Computed values

We ran HSE06 on MAX-phase Ti2GaN (on the lattice of Ti2AlN) and found that its calculated E_g is 0.00 eV. When VIr3Al2 in P4/mmm, #123 is calculated with HISS, the calculated E_g is 0.00 eV. When Mo2CrS2Se4 in P3m1, #156 is calculated with rSCAN (remark: not the ground state; doubtful), the calculated E_g is 0.00 eV. We ran r2SCAN on Ta2ZrN3 in P63/mmc, #194 and found that its calculated E_g is 0.00 eV. When InMnGaF6 in P312 (-3% biaxial strain in the (0001) plane) is calculated with PBEsol0, the calculated E_g is 5.10 eV. We ran OFR2 on ordered Cd0.125Hg0.5Zn0.375S in P3m1, #156 and found that its calculated E_g is 0.18 eV. We ran DD-PBE0 on ordered Rb0.5Na0.5LiTe in P4mm, #99 and found that its calculated E_g is 3.11 eV. When Li7Sb in P-6m2 is calculated with r2SCAN, the calculated E_g is 0.00 eV.